DFT results

compound	space group	case	functional	work of adhesion to Zn(0001) from a machine-learning potential (structure relaxed with the potential, not with DFT) [J/m²]
ZrTaB$_{4}$ (zirconium tantalum boride)	P6/mmm	partner: Zn(0001)	a learned potential, on a structure that it relaxed and DFT didn't	3.03